At the PBE level, rhombohedral Mn4Ru2Co9Si5 (R-3m) shows a volume of 11 Å³ per atom. At the PBEsol level, trigonal ordered Ge0.875Si0.125 (P3m1) shows a volume of 23 Å³ per atom.